Simulation summary

At the transition-state theory with Eckart tunneling on PBE0-D3(BJ)//ωB97X-D3(BJ) (ωB97X-V for some structures) level, the gas-phase reaction Mo(MeCp)(CO)2(NO) + Si(NH2)4 → Mo(NHSi(NH2)3)(CO)2(NO) + MeCpH (second reactant: a molecular model of an amino group; surface modeled: silicon nitride; MeCpH: 1-methylcyclopentadiene) (remark: not checked against measurements; another of the model's groups binds in the highest saddle, which may lie too low) shows a log₁₀ of the second-order rate constant (cm³ molecule⁻¹ s⁻¹) in the infinite-pressure limit at 100 °C of -28.1, a log₁₀ of the second-order rate constant (cm³ molecule⁻¹ s⁻¹) in the infinite-pressure limit at 200 °C of -25.5, a log₁₀ of the second-order rate constant (cm³ molecule⁻¹ s⁻¹) in the infinite-pressure limit at 300 °C of -23.9 and a log₁₀ of the second-order rate constant (cm³ molecule⁻¹ s⁻¹) in the infinite-pressure limit at 400 °C of -22.7. At the transition-state theory with Eckart tunneling on ωB97M-V//ωB97X-D3(BJ) level, the gas-phase insertion TaH3Cp2 + SiHCl → TaH2(SiH2Cl)Cp2 (remark: this method missed its lab check on rates; in ωB97M-V at 300 °C it's limited by collisions, so only an upper bound; overstated, as the saddle lies below the reactants; may be far slower at low pressure) shows a log₁₀ of the second-order rate constant (cm³ molecule⁻¹ s⁻¹) in the infinite-pressure limit at 100 °C of -9.5, a log₁₀ of the second-order rate constant (cm³ molecule⁻¹ s⁻¹) in the infinite-pressure limit at 200 °C of -9.5, a log₁₀ of the second-order rate constant (cm³ molecule⁻¹ s⁻¹) in the infinite-pressure limit at 300 °C of -9.4 and a log₁₀ of the second-order rate constant (cm³ molecule⁻¹ s⁻¹) in the infinite-pressure limit at 400 °C of -9.5. At the transition-state theory with Eckart tunneling on PBE0-D3(BJ)//ωB97X-D3(BJ) level, the gas-phase protolysis Pt(CH3)(cod)I + HI → Pt(cod)I2 + CH4 (cod: 1,5-cyclooctadiene) (remark: the same calculation in ωB97M-V missed its lab check on rates) shows a log₁₀ of the second-order rate constant (cm³ molecule⁻¹ s⁻¹) in the infinite-pressure limit at 100 °C of -19.8, a log₁₀ of the second-order rate constant (cm³ molecule⁻¹ s⁻¹) in the infinite-pressure limit at 200 °C of -18.7, a log₁₀ of the second-order rate constant (cm³ molecule⁻¹ s⁻¹) in the infinite-pressure limit at 300 °C of -17.9 and a log₁₀ of the second-order rate constant (cm³ molecule⁻¹ s⁻¹) in the infinite-pressure limit at 400 °C of -17.4. At the transition-state theory with Eckart tunneling on r²SCAN-D4//ωB97X-D3(BJ) level, the gas-phase abstraction Cu(Me-amd) + NH2 → Cu(CH3NC(CH2)NCH3) + NH3 (Me-amd: N,N'-dimethylacetamidinate) (remark: not checked against measurements; overstated, as the saddle lies below the reactants; the pair may be trapped as a complex) shows a log₁₀ of the second-order rate constant (cm³ molecule⁻¹ s⁻¹) in the infinite-pressure limit at 100 °C of -9.2, a log₁₀ of the second-order rate constant (cm³ molecule⁻¹ s⁻¹) in the infinite-pressure limit at 200 °C of -9.4, a log₁₀ of the second-order rate constant (cm³ molecule⁻¹ s⁻¹) in the infinite-pressure limit at 300 °C of -10.0 and a log₁₀ of the second-order rate constant (cm³ molecule⁻¹ s⁻¹) in the infinite-pressure limit at 400 °C of -10.6. At the transition-state theory with Eckart tunneling on PBE0-D3(BJ)//ωB97X-D3(BJ) level, the gas-phase protolysis SiCl(CH3)2(NH2) + NH3 → SiCl(CH3)(NH2)2 + CH4 (remark: the same calculation in ωB97M-V missed its lab check on rates) shows a log₁₀ of the second-order rate constant (cm³ molecule⁻¹ s⁻¹) in the infinite-pressure limit at 100 °C of -36.1, a log₁₀ of the second-order rate constant (cm³ molecule⁻¹ s⁻¹) in the infinite-pressure limit at 200 °C of -31.6, a log₁₀ of the second-order rate constant (cm³ molecule⁻¹ s⁻¹) in the infinite-pressure limit at 300 °C of -28.5 and a log₁₀ of the second-order rate constant (cm³ molecule⁻¹ s⁻¹) in the infinite-pressure limit at 400 °C of -26.3. At the transition-state theory with Eckart tunneling on CCSD(T)//ωB97X-D3(BJ) (ωB97X-V for some structures) level, the gas-phase protolysis WH(O)Cl3 + H2 → WH2(O)Cl2 + HCl (remark: the same calculation in ωB97M-V missed its lab check on rates; its basis overbinds saddles with such heavy atoms, so the barrier is probably too low) shows a log₁₀ of the second-order rate constant (cm³ molecule⁻¹ s⁻¹) in the infinite-pressure limit at 100 °C of -27.9, a log₁₀ of the second-order rate constant (cm³ molecule⁻¹ s⁻¹) in the infinite-pressure limit at 200 °C of -24.6, a log₁₀ of the second-order rate constant (cm³ molecule⁻¹ s⁻¹) in the infinite-pressure limit at 300 °C of -22.4 and a log₁₀ of the second-order rate constant (cm³ molecule⁻¹ s⁻¹) in the infinite-pressure limit at 400 °C of -20.8. According to transition-state theory with Eckart tunneling on ωB97M-V//ωB97X-D3(BJ), the gas-phase proton-transfer reaction W(NH$_{2}$)$_{3}$Cl$_{2}$ + NH$_{3}$ → W(NH$_{2}$)$_{4}$Cl + HCl (remark: this method missed its lab check on rates; strong spin-orbit coupling is left out) has a log₁₀ of the second-order rate constant (cm³ molecule⁻¹ s⁻¹) in the infinite-pressure limit at 100 °C of -18.0, a log₁₀ of the second-order rate constant (cm³ molecule⁻¹ s⁻¹) in the infinite-pressure limit at 200 °C of -17.0, a log₁₀ of the second-order rate constant (cm³ molecule⁻¹ s⁻¹) in the infinite-pressure limit at 300 °C of -16.3 and a log₁₀ of the second-order rate constant (cm³ molecule⁻¹ s⁻¹) in the infinite-pressure limit at 400 °C of -15.9. At the transition-state theory with Eckart tunneling on PBE0-D3(BJ)//ωB97X-D3(BJ) level, the gas-phase proton-transfer reaction Al(C$_{2}$H$_{5}$)(CH$_{3}$O)$_{2}$ + CH$_{3}$OH → Al(CH$_{3}$O)$_{3}$ + C$_{2}$H$_{6}$ (remark: the same calculation in ωB97M-V missed its lab check on rates; overstated, as the saddle lies below the reactants) shows a log₁₀ of the second-order rate constant (cm³ molecule⁻¹ s⁻¹) in the infinite-pressure limit at 100 °C of -12.1, a log₁₀ of the second-order rate constant (cm³ molecule⁻¹ s⁻¹) in the infinite-pressure limit at 200 °C of -12.6, a log₁₀ of the second-order rate constant (cm³ molecule⁻¹ s⁻¹) in the infinite-pressure limit at 300 °C of -13.0 and a log₁₀ of the second-order rate constant (cm³ molecule⁻¹ s⁻¹) in the infinite-pressure limit at 400 °C of -13.2. According to transition-state theory with Eckart tunneling on r²SCAN-D4//ωB97X-D3(BJ), the gas-phase ligand exchange Rh(MeCp)(chd) + Al(CH3)3 → Rh(CH3)(chd) + Al(MeCp)(CH3)2 (chd: 1,3-cyclohexadiene) (remark: not checked against measurements; in ωB97M-V at 300 °C it's limited by the products' separation, so only an upper bound) has a log₁₀ of the second-order rate constant (cm³ molecule⁻¹ s⁻¹) in the infinite-pressure limit at 100 °C of -34.0, a log₁₀ of the second-order rate constant (cm³ molecule⁻¹ s⁻¹) in the infinite-pressure limit at 200 °C of -28.5, a log₁₀ of the second-order rate constant (cm³ molecule⁻¹ s⁻¹) in the infinite-pressure limit at 300 °C of -24.9 and a log₁₀ of the second-order rate constant (cm³ molecule⁻¹ s⁻¹) in the infinite-pressure limit at 400 °C of -22.4. According to transition-state theory with Eckart tunneling on ωB97M-V//ωB97X-D3(BJ), the gas-phase ligand exchange Ru(Me-amd)2(CO)2 + SiH2I2 → Ru(Me-amd)I(CO)2 + SiH2IN(C(CH3)(NCH3))(CH3) (Me-amd: N,N'-dimethylacetamidinate) (remark: not checked against measurements; overstated, as the saddle lies below the reactants) has a log₁₀ of the second-order rate constant (cm³ molecule⁻¹ s⁻¹) in the infinite-pressure limit at 100 °C of -15.6, a log₁₀ of the second-order rate constant (cm³ molecule⁻¹ s⁻¹) in the infinite-pressure limit at 200 °C of -15.9, a log₁₀ of the second-order rate constant (cm³ molecule⁻¹ s⁻¹) in the infinite-pressure limit at 300 °C of -16.1 and a log₁₀ of the second-order rate constant (cm³ molecule⁻¹ s⁻¹) in the infinite-pressure limit at 400 °C of -16.2. According to transition-state theory with Eckart tunneling on ωB97M-V//ωB97X-D3(BJ), the gas-phase proton-transfer reaction VCl$_{4}$ + H$_{2}$O$_{2}$ → V(OOH)Cl$_{3}$ + HCl (remark: this method missed its lab check on rates) has a log₁₀ of the second-order rate constant (cm³ molecule⁻¹ s⁻¹) in the infinite-pressure limit at 100 °C of -17.7, a log₁₀ of the second-order rate constant (cm³ molecule⁻¹ s⁻¹) in the infinite-pressure limit at 200 °C of -16.9, a log₁₀ of the second-order rate constant (cm³ molecule⁻¹ s⁻¹) in the infinite-pressure limit at 300 °C of -16.4 and a log₁₀ of the second-order rate constant (cm³ molecule⁻¹ s⁻¹) in the infinite-pressure limit at 400 °C of -16.0. At the transition-state theory with Eckart tunneling on CCSD(T)//ωB97X-D3(BJ) level, the abstraction SiHCl$_{3}$(g) + CF$_{3}$(g) → SiCl$_{3}$(g) + CHF$_{3}$(g) (remark: this method's rates of abstraction were about tenfold off measurements) shows a log₁₀ of the second-order rate constant (cm³ molecule⁻¹ s⁻¹) in the infinite-pressure limit at 400 °C of -15.9. According to transition-state theory with Eckart tunneling on PW6B95-D3(BJ)//ωB97X-D3(BJ), the gas-phase ligand exchange SnCl2 + Si(CH3)3(N(CH3)2) → Sn(N(CH3)2)Cl + SiCl(CH3)3 (remark: not checked against measurements) has a log₁₀ of the second-order rate constant (cm³ molecule⁻¹ s⁻¹) in the infinite-pressure limit at 100 °C of -24.6, a log₁₀ of the second-order rate constant (cm³ molecule⁻¹ s⁻¹) in the infinite-pressure limit at 200 °C of -22.9, a log₁₀ of the second-order rate constant (cm³ molecule⁻¹ s⁻¹) in the infinite-pressure limit at 300 °C of -21.8 and a log₁₀ of the second-order rate constant (cm³ molecule⁻¹ s⁻¹) in the infinite-pressure limit at 400 °C of -21.0. According to transition-state theory with Eckart tunneling on r²SCAN-D4//ωB97X-D3(BJ), the gas-phase proton-transfer reaction WO$_{2}$Cl$_{2}$ + HBr → WO$_{2}$BrCl + HCl (remark: the same calculation in ωB97M-V missed its lab check on rates) has a log₁₀ of the second-order rate constant (cm³ molecule⁻¹ s⁻¹) in the infinite-pressure limit at 100 °C of -19.3, a log₁₀ of the second-order rate constant (cm³ molecule⁻¹ s⁻¹) in the infinite-pressure limit at 200 °C of -18.1, a log₁₀ of the second-order rate constant (cm³ molecule⁻¹ s⁻¹) in the infinite-pressure limit at 300 °C of -17.2 and a log₁₀ of the second-order rate constant (cm³ molecule⁻¹ s⁻¹) in the infinite-pressure limit at 400 °C of -16.6. According to transition-state theory with Eckart tunneling on PBE0-D3(BJ)//ωB97X-D3(BJ), the gas-phase protolysis Ir(acac)(cod) + (CH3)2NNH2 → Ir(CH3N(CH3)NH)(cod) + Hacac (Hacac: acetylacetone (enol), acac: acetylacetonate, cod: 1,5-cyclooctadiene) (remark: the same calculation in ωB97M-V missed its lab check on rates) has a log₁₀ of the second-order rate constant (cm³ molecule⁻¹ s⁻¹) in the infinite-pressure limit at 100 °C of -25.2, a log₁₀ of the second-order rate constant (cm³ molecule⁻¹ s⁻¹) in the infinite-pressure limit at 200 °C of -23.3, a log₁₀ of the second-order rate constant (cm³ molecule⁻¹ s⁻¹) in the infinite-pressure limit at 300 °C of -22.0 and a log₁₀ of the second-order rate constant (cm³ molecule⁻¹ s⁻¹) in the infinite-pressure limit at 400 °C of -21.0. At the transition-state theory with Eckart tunneling on PBE0-D3(BJ)//ωB97X-D3(BJ) level, the abstraction GaF$_{3}$(g) + GeH$_{3}$(g) → GaF$_{2}$(g) + GeH$_{3}$F(g) (remark: overstated, as the saddle lies below the reactants) shows a log₁₀ of the second-order rate constant (cm³ molecule⁻¹ s⁻¹) in the infinite-pressure limit at 100 °C of -10.5, a log₁₀ of the second-order rate constant (cm³ molecule⁻¹ s⁻¹) in the infinite-pressure limit at 200 °C of -11.0, a log₁₀ of the second-order rate constant (cm³ molecule⁻¹ s⁻¹) in the infinite-pressure limit at 300 °C of -11.4 and a log₁₀ of the second-order rate constant (cm³ molecule⁻¹ s⁻¹) in the infinite-pressure limit at 400 °C of -11.6. At the transition-state theory with Eckart tunneling on PBE0-D3(BJ)//ωB97X-D3(BJ) (ωB97X-V for some structures) level, the gas-phase proton-transfer reaction WH$_{2}$(O)F$_{2}$ + H$_{2}$ → WH$_{3}$(O)F + HF (remark: the same calculation in ωB97M-V missed its lab check on rates) shows a log₁₀ of the second-order rate constant (cm³ molecule⁻¹ s⁻¹) in the infinite-pressure limit at 100 °C of -26.1, a log₁₀ of the second-order rate constant (cm³ molecule⁻¹ s⁻¹) in the infinite-pressure limit at 200 °C of -23.2, a log₁₀ of the second-order rate constant (cm³ molecule⁻¹ s⁻¹) in the infinite-pressure limit at 300 °C of -21.2 and a log₁₀ of the second-order rate constant (cm³ molecule⁻¹ s⁻¹) in the infinite-pressure limit at 400 °C of -19.9. At the transition-state theory with Eckart tunneling on PBE0-D3(BJ)//ωB97X-D3(BJ) level, the gas-phase protolysis Ru(Me-amd)2(CO)2 + HCOOH → Ru(Me-amd)(HCOO)(CO)2 + HMe-amd (HMe-amd: N,N'-dimethylacetamidine, Me-amd: N,N'-dimethylacetamidinate) (remark: the same calculation in ωB97M-V missed its lab check on rates) shows a log₁₀ of the second-order rate constant (cm³ molecule⁻¹ s⁻¹) in the infinite-pressure limit at 100 °C of -17.8, a log₁₀ of the second-order rate constant (cm³ molecule⁻¹ s⁻¹) in the infinite-pressure limit at 200 °C of -17.2, a log₁₀ of the second-order rate constant (cm³ molecule⁻¹ s⁻¹) in the infinite-pressure limit at 300 °C of -16.9 and a log₁₀ of the second-order rate constant (cm³ molecule⁻¹ s⁻¹) in the infinite-pressure limit at 400 °C of -16.6. According to transition-state theory with Eckart tunneling on CCSD(T)//ωB97X-D3(BJ), the gas-phase proton-transfer reaction WF$_{4}$I$_{2}$ + HI → WF$_{3}$I$_{3}$ + HF (remark: the same calculation in ωB97M-V missed its lab check on rates; its basis overbinds saddles with such heavy atoms, so the barrier is probably too low) has a log₁₀ of the second-order rate constant (cm³ molecule⁻¹ s⁻¹) in the infinite-pressure limit at 100 °C of -28.7, a log₁₀ of the second-order rate constant (cm³ molecule⁻¹ s⁻¹) in the infinite-pressure limit at 200 °C of -25.4, a log₁₀ of the second-order rate constant (cm³ molecule⁻¹ s⁻¹) in the infinite-pressure limit at 300 °C of -23.3 and a log₁₀ of the second-order rate constant (cm³ molecule⁻¹ s⁻¹) in the infinite-pressure limit at 400 °C of -21.7. According to transition-state theory with Eckart tunneling on PBE0-D3(BJ)//ωB97X-D3(BJ), the gas-phase abstraction MoH2(EtCp)2 + CH3 → MoH2(cyclo[C(CHCH3)CHCHCHCH])(EtCp) + CH4 (remark: not checked against measurements) has a log₁₀ of the second-order rate constant (cm³ molecule⁻¹ s⁻¹) in the infinite-pressure limit at 100 °C of -16.1, a log₁₀ of the second-order rate constant (cm³ molecule⁻¹ s⁻¹) in the infinite-pressure limit at 200 °C of -15.6, a log₁₀ of the second-order rate constant (cm³ molecule⁻¹ s⁻¹) in the infinite-pressure limit at 300 °C of -15.2 and a log₁₀ of the second-order rate constant (cm³ molecule⁻¹ s⁻¹) in the infinite-pressure limit at 400 °C of -14.9. According to transition-state theory with Eckart tunneling on PBE0-D3(BJ)//ωB97X-D3(BJ), the protonolysis reaction RuF5 + (CH3)2NNH2 → Ru(CH3N(CH3)NH)F4 + HF in the gas phase (remark: the same calculation in ωB97M-V missed its lab check on rates; in ωB97M-V at 300 °C it's limited by collisions, so only an upper bound; needs a change of spin, so may be far slower; overstated, as the saddle lies below the reactants) has a log10 k at 100 °C (quartet path, high-pressure limit, k in cm³ molecule⁻¹ s⁻¹) of -9.5, a log10 k at 200 °C (quartet path, high-pressure limit, k in cm³ molecule⁻¹ s⁻¹) of -9.4, a log10 k at 300 °C (quartet path, high-pressure limit, k in cm³ molecule⁻¹ s⁻¹) of -9.4 and a log10 k at 400 °C (quartet path, high-pressure limit, k in cm³ molecule⁻¹ s⁻¹) of -9.4. According to transition-state theory with Eckart tunneling on PW6B95-D3(BJ)//ωB97X-D3(BJ), the gas-phase reaction Hf(MeCp)2(CH3)2 + SiH3OSiOSiH3 → Hf(Si(CH3)(OSiH3)2)(MeCp)2(CH3) (second reactant: a molecular model of a twofold Si, which is a silylene; surface modeled: silica) (remark: not checked against measurements; overstated, as the saddle lies below the reactants) has a log₁₀ of the second-order rate constant (cm³ molecule⁻¹ s⁻¹) in the infinite-pressure limit at 100 °C of -12.5, a log₁₀ of the second-order rate constant (cm³ molecule⁻¹ s⁻¹) in the infinite-pressure limit at 200 °C of -13.3, a log₁₀ of the second-order rate constant (cm³ molecule⁻¹ s⁻¹) in the infinite-pressure limit at 300 °C of -13.9 and a log₁₀ of the second-order rate constant (cm³ molecule⁻¹ s⁻¹) in the infinite-pressure limit at 400 °C of -14.3. According to transition-state theory with Eckart tunneling on PW6B95-D3(BJ)//ωB97X-D3(BJ), the gas-phase ligand-exchange reaction RhCl3 + GeH4 → RhHCl2 + GeH3Cl (remark: not checked against measurements; in ωB97M-V at 300 °C it's limited by collisions, so only an upper bound; a ground state's spin is unsure; needs a change of spin, so may be far slower; another path, which needs no crossing of spins, may set the rate; overstated, as the saddle lies below the reactants) has a base-10 logarithm of the bimolecular rate constant in cm³ molecule⁻¹ s⁻¹ for the triplet path at 100 °C in the high-pressure limit of -9.5, a base-10 logarithm of the bimolecular rate constant in cm³ molecule⁻¹ s⁻¹ for the triplet path at 200 °C in the high-pressure limit of -9.5, a base-10 logarithm of the bimolecular rate constant in cm³ molecule⁻¹ s⁻¹ for the triplet path at 300 °C in the high-pressure limit of -9.5 and a base-10 logarithm of the bimolecular rate constant in cm³ molecule⁻¹ s⁻¹ for the triplet path at 400 °C in the high-pressure limit of -9.6. According to transition-state theory with Eckart tunneling on ωB97M-V//ωB97X-D3(BJ), the ligand-exchange reaction (cod)Ru(CH$_{2}$CHCH$_{2}$)$_{2}$ + Al(CH$_{3}$)$_{3}$ → (cod)Ru(CH$_{2}$CHCH$_{2}$)(CH$_{3}$) + Al(CH$_{2}$CHCH$_{2}$)(CH$_{3}$)$_{2}$ in the gas phase (cod: 1,5-cyclooctadiene) (remark: not checked against measurements; part of the path wasn't followed, so the barrier may be higher) has a log₁₀ of the second-order rate constant (cm³ molecule⁻¹ s⁻¹) in the infinite-pressure limit at 100 °C of -30.9, a log₁₀ of the second-order rate constant (cm³ molecule⁻¹ s⁻¹) in the infinite-pressure limit at 200 °C of -27.7, a log₁₀ of the second-order rate constant (cm³ molecule⁻¹ s⁻¹) in the infinite-pressure limit at 300 °C of -25.6 and a log₁₀ of the second-order rate constant (cm³ molecule⁻¹ s⁻¹) in the infinite-pressure limit at 400 °C of -24.1.